Calculated properties

NaICl2 (space group R-3m) by PBEsol+D3(BJ) (remark: doubtful: the cell is unstable against strain in DFT) → elastic stiffness coefficient c11 17.08 GPa, elastic stiffness coefficient c12 29.26 GPa, elastic stiffness coefficient c13 9.87 GPa, elastic stiffness coefficient c33 30.84 GPa, elastic stiffness coefficient c44 11.84 GPa
GaVGe2 (space group P3m1) by PET-OMat-S (machine-learned potential) → elastic stiffness coefficient c11 58.80 GPa, elastic stiffness coefficient c12 68.99 GPa, elastic stiffness coefficient c13 50.72 GPa, elastic stiffness coefficient c33 107.2 GPa, elastic stiffness coefficient c44 22.55 GPa
IrZrP2 (space group P4/nmm) by SevenNet-0 (machine-learned potential) → elastic stiffness coefficient c11 227.6 GPa, elastic stiffness coefficient c12 146.9 GPa, elastic stiffness coefficient c13 115.6 GPa, elastic stiffness coefficient c33 215.2 GPa, elastic stiffness coefficient c44 -3.02 GPa
ReCuPt4Ga2 (space group R-3m) by PET-OMat-S (machine-learned potential) → elastic stiffness coefficient c11 237.6 GPa, elastic stiffness coefficient c12 186.4 GPa, elastic stiffness coefficient c13 156.3 GPa, elastic stiffness coefficient c33 212.7 GPa, elastic stiffness coefficient c44 7.97 GPa